Calculated properties

compound & space group & system & theory & remark & result & experimental value \\
\hline
CrMoB8 & C2/m & biaxial ε_∥ = +2%, (010) plane & DFT-PBEsol & - & density of states within about 0.2 eV of the Fermi energy 0.091 states/eV per atom; energy relative to the unstrained structure 14.77 meV per atom; mean in-plane stress σ_∥ (positive = tensile) 14.94 GPa & - \\
ordered Hf0.5Ti0.5Si & Cmmm & - & DFT (LDA) & - & density of states within about 0.2 eV of the Fermi energy 0.467 states/eV per atom & - \\
breithauptite (NiSb) & - & relaxed from P63/mmc & DFT (LDA) & - & density of states within about 0.2 eV of the Fermi energy 0.474 states/eV per atom; mean Fermi velocity ⟨v_F⟩ 6.352 10⁵ m/s & - \\
Si3CGe2 & P3m1 & biaxial ε_∥ = -1%, (10-10) plane & GFN1-xTB (tight binding) & - & density of states within about 0.2 eV of the Fermi energy 0.071 states/eV per atom; energy relative to the unstrained structure -11.12 meV per atom; mean in-plane stress σ_∥ (positive = tensile) 1.248 GPa & - \\
WNbO4 & Cmmm & P = 4 GPa & LAK & - & density of states within about 0.2 eV of the Fermi energy 0.476 states/eV per atom & - \\
PtCu5 & P-3m1 & - & DFT-PBEsol & - & density of states within about 0.2 eV of the Fermi energy 0.332 states/eV per atom & - \\
Ir2Ag2AlAs & P4mm & - & SCAN & - & density of states within about 0.2 eV of the Fermi energy 0.185 states/eV per atom & - \\
1T-PdTe2 & - & biaxial ε_∥ = +2%, (0001) plane & DFT-PBE & - & density of states within about 0.2 eV of the Fermi energy 0.509 states/eV per atom; energy relative to the unstrained structure 6.356 meV per atom; mean in-plane stress σ_∥ (positive = tensile) 2.115 GPa & - \\
ordered PtGe0.5Si0.5 & Pmn21 & - & revPBE & - & density of states within about 0.2 eV of the Fermi energy 0.232 states/eV per atom & - \\
SnSi2 & P6/mmm & - & DFT (r2SCAN) & - & density of states within about 0.2 eV of the Fermi energy 0.513 states/eV per atom; mean Fermi velocity ⟨v_F⟩ 10.36 10⁵ m/s; total energy with respect to the P-3m1 structure 377.6 meV per atom & - \\
B2 NiMn & - & P = 1.5 GPa & PBEsol+SOC & - & density of states within about 0.2 eV of the Fermi energy 0.762 states/eV per atom; mean Fermi velocity ⟨v_F⟩ 2.942 10⁵ m/s; largest local magnetic moment (spin contribution) 3.364 μB & - \\
L10 FeNi & P4/mmm & -3% uniaxial strain along [110] & DFT-PBE & - & density of states within about 0.2 eV of the Fermi energy 0.621 states/eV per atom; mean Fermi velocity ⟨v_F⟩ 4.584 10⁵ m/s; spin polarization P close to the Fermi level -25.93 %; largest local magnetic moment (spin contribution) 2.536 μB; energy relative to the unstrained structure 3.612 meV per atom; applied uniaxial stress (σ > 0 for tension) -3.212 GPa & unstrained Fe0.5Ni0.5 (alloy, Fm-3m): ordered moment 2.54 μB (single crystal, for Fe, 300 K, disordered, neutron scattering) \\
ThZn4C4 & I4/m & on the lattice of ThAl4C4 & DFT-PBEsol & - & density of states within about 0.2 eV of the Fermi energy 0.730 states/eV per atom; elastic stiffness c11 181.2 GPa; elastic stiffness c12 136.1 GPa; elastic stiffness c13 129.4 GPa; elastic stiffness c33 253.6 GPa; elastic stiffness c44 11.41 GPa & - \\
La2VMoN4 & P-6m2 & - & DFT-PBEsol & - & density of states within about 0.2 eV of the Fermi energy 0.362 states/eV per atom & - \\
hexagonal CrTe & - & +2% equibiaxial strain in (0001), other strain components zero & DFT (r2SCAN) & not the ground state & density of states within about 0.2 eV of the Fermi energy 1.136 states/eV per atom; mean Fermi velocity ⟨v_F⟩ 3.123 10⁵ m/s; largest local magnetic moment (spin contribution) 3.780 μB & unstrained CrTe (NiAs type, P63/mmc): ordered moment 2.45 μB (for Cr) \\
YCuOTe & P3m1 & - & DFT-PBEsol & - & density of states within about 0.2 eV of the Fermi energy 0.212 states/eV per atom; mean Fermi velocity ⟨v_F⟩ 3.152 10⁵ m/s & - \\
Al2Cu & I4/mmm & P = 3 GPa & DFT-PBE & - & density of states within about 0.2 eV of the Fermi energy 0.363 states/eV per atom & - \\
Ti2NF2I & Pmmm & same cell size and shape as Ti2NF2Br & r²SCAN+rVV10 & - & density of states within about 0.2 eV of the Fermi energy 0.323 states/eV per atom & - \\
ScCu2 & P6/mmm & P = 3 GPa & DFT (r2SCAN) & - & density of states within about 0.2 eV of the Fermi energy 0.678 states/eV per atom; mean Fermi velocity ⟨v_F⟩ 4.681 10⁵ m/s & - \\
NaPdIn & F-43m & P = 1.5 GPa & DFT-PBEsol & - & density of states within about 0.2 eV of the Fermi energy 0.378 states/eV per atom; mean Fermi velocity ⟨v_F⟩ 8.504 10⁵ m/s & - \\
simple cubic Sb & - & - & WC & doubtful & density of states within about 0.2 eV of the Fermi energy 0.479 states/eV per atom & - \\
ordered Sn0.125Si0.375Ge0.5 & P3m1 & biaxial ε_∥ = -0.5%, (11-20) plane & GFN1-xTB (tight binding) & - & density of states within about 0.2 eV of the Fermi energy 0.059 states/eV per atom; energy relative to the unstrained structure 0.480 meV per atom; mean in-plane stress σ_∥ (positive = tensile) -0.603 GPa & - \\
MnFeNi & P3m1 & - & DFT-PBE & - & density of states within about 0.2 eV of the Fermi energy 1.328 states/eV per atom; mean Fermi velocity ⟨v_F⟩ 2.704 10⁵ m/s & - \\
MnZn & Pm-3m & - & optB88-vdW & - & density of states within about 0.2 eV of the Fermi energy 0.586 states/eV per atom; mean Fermi velocity ⟨v_F⟩ 2.979 10⁵ m/s; spin polarization P close to the Fermi level -40.00 %; largest local magnetic moment (spin contribution) 2.815 μB & Mn0.50Zn0.50 (alloy, β1, CsCl type, Pm-3m): ordered moment 3.4 μB (for Mn, canted, total Mn moment, neutron diffraction) \\